Computed values

crystal	space group	case	theory	remark	result
Ni	Fm-3m	I interstitial defect (I_i), ferromagnetic, lowest-energy site, I referenced to gaseous I2	r2SCAN on rescaled RPBE geometries	not checked against measurements; the lowest interstitial has a host atom off its site, which may take a high barrier to reach; in the undisturbed crystal it would dissolve less, bind to vacancies more strongly and perhaps move faster; the small cell strains the interstitial, raising its energy; this functional tends to overestimate metals' moments	heat of solution without zero-point correction 7.75 eV; E_sol incl. RPBE ZPE 7.77 eV
a-GaZnO (Ga:Zn = 1:5)	-	Ga atom (bonded to 4 O; 3.51 Å from the defect) at interstitial H (charge -1; as H on metal; nearest metals Zn at 1.6 Å, Zn at 1.7 Å, Ga at 3.3 Å, Zn at 3.4 Å and Zn at 3.5 Å)	LAK on r2SCAN geometries	such values missed their lab check; a learned potential made the glass; usually not the lowest form at this charge; includes a lasting rearrangement of the glass	⁷¹Ga quadrupole coupling constant (C_Q) 14.1 MHz
the reaction (CH3)2NNH2* → N(CH3)2* + NH2* on Rh(111) precovered with 1.9 acac per nm²	-	1.57 nm² cell, acac: acetylacetonate	RPBE//rev-vdW-DF2	any barrier to entering the layer is left out	TS energy vs. gas-phase reactant 0.45 eV
unpassivated Cu(100) surface	-	reaction H2O → OH* + H* (dissociative adsorption), 1.01 nm² surface cell	transition-state theory on r2SCAN+rVV10	this method missed its lab check on barriers	log10 of the reaction rate per free site in s⁻¹ from the gas at 1 Torr and 100 °C -0.3; log10 of the reaction rate per free site in s⁻¹ from the gas at 1 Torr and 200 °C 0.3; log10 of the reaction rate per free site in s⁻¹ from the gas at 1 Torr and 300 °C 0.7; log10 of the reaction rate per free site in s⁻¹ from the gas at 1 Torr and 400 °C 1.0; log10 k_ads→TS (k in s⁻¹) at 100 °C 2.8; log10 k_ads→TS (k in s⁻¹) at 200 °C 4.6
bare alpha-Al2O3 (0001)	-	surface Al atom (bonded to 3 O, and to O of the adsorbate; 0.2 Å above the adsorbate-free surface's top heavy atom; one of 3 alike) beside intact adsorbed dicobalt hexacarbonyl tert-butylacetylene, adsorbate coverage of 0.73 per nm²	HSE06 ΔSCF on r2SCAN+rVV10 geometries	its lab check passed, but had no case like this; its calibration, in a metal, may not carry over; a bond of the surface opens	Al 2p3/2 binding energy (referenced to the vacuum level of the adsorbate-free surface, calibrated to one measured line) 78.83 eV
freestanding (0001)-oriented film of wurtzite ZnO (P63mc, 6 cation layers thick)	-	2×2 slab, positive and negative faces covered with OH⁻ and H⁺, respectively, at 4 per 36 Å² each	r2SCAN+rVV10	not checked against measurements; without spin, though a triplet is lower in r2SCAN+rVV10	out-of-plane distance between metal-ion layers 1 and 2, numbered from the positively poled face 2.830 Å; out-of-plane distance between metal-ion layers 2 and 3, numbered from the positively poled face 2.650 Å; out-of-plane distance between metal-ion layers 3 and 4, numbered from the positively poled face 2.611 Å; out-of-plane distance between metal-ion layers 4 and 5, numbered from the positively poled face 2.608 Å; out-of-plane distance between metal-ion layers 5 and 6, numbered from the positively poled face 2.604 Å
a-GaZnO (Ga:Zn = 2:1)	-	O atom (bonded to 3 Ga; 3.32 Å from the defect) at interstitial H (charge -1; as H on metal; nearest metals Ga at 1.5 Å, Ga at 3.3 Å, Zn at 3.3 Å, Ga at 3.3 Å and Ga at 3.4 Å)	HSE06 on r2SCAN geometries	such values missed their lab check; a learned potential made the glass; usually not the lowest form at this charge; includes a lasting rearrangement of the glass	NQCC C_Q for ¹⁷O 5.22 MHz
cubic Y2O3	-	vacancy–H complex (V_Y–H_i), charge -2, C1 symmetry, local vibrational mode: the highest of 3 found about its light atoms, mainly a stretch of O-H	r²SCAN	-	change in harmonic wavenumber upon deuteration at the defect's H site -972.6 cm-1; harmonic H/D frequency ratio with the defect's H replaced by D 1.373; Δω_harm (¹⁶O → ¹⁸O at an O site 0.97 Å from the defect H) -11.8 cm-1
o-HfO2	Pca2_1	Sc–Ta complex (ScHf–TaHf), charge-state-specific ground-state geometry	HSE	the supercell may bias an open shell's anisotropy; not checked against measurements	minimum principal component of the elastic dipole tensor, charge state +1, Fermi level at the valence band maximum (positive for expansion) -7.9 eV; second-largest principal value of the elastic dipole tensor Pij at q = +1 with the Fermi level at the valence band edge (positive sign for expansion) -2.3 eV; maximum eigenvalue of the elastic dipole tensor Pij for q = +1 and EF = E_VBM (positive = expansive) -0.4 eV
reaction Mo(CH2CHCH2)Cp(CO)2* → MoCp(CO)2* + CH2CHCH2* on Mo(110) precovered with 4.6 O per nm²	-	surface cell area 1.75 nm²	r2SCAN+rVV10//rev-vdW-DF2	the same calculation in rev-vdW-DF2 missed its lab check on clean surfaces' barriers	forward barrier Ea,fwd, referenced to the adsorbed reactant 0.53 eV
AlN (aluminum nitride)	-	Y–vacancy complex (YAl–VN), charge 0, spin 1/2, about Cs symmetry, nucleus: Al with 3 N at 1.86 to 1.93 Å, 2.98 Å from the atom with the most spin, mean of 2 alike	HSE	the isotropic part lacks core polarization	²⁷Al isotropic hyperfine coupling constant 29.0 MHz; b(²⁷Al) = (A∥ − A_iso)/2 6.22 MHz
hydroxyl-covered hexagonal La2O3(0001) bearing 10.0 OH groups per square nanometer	-	C atom (in C2H3O2; bonded to 2 O and C) of the adsorbed product of the step OH* + AcOH → OAc* + H2O, adsorbate coverage of 0.83 per nm²	r2SCAN ΔSCF on r2SCAN+rVV10 geometries	not checked against measurements; one of several forms of this termination; the surface is metastable, as it has a lower form; the product may have lower forms	C 1s chemical shift in the initial-state approximation, referenced to carbon bonded to 2 O and one C in the free AcOH molecule -0.79 eV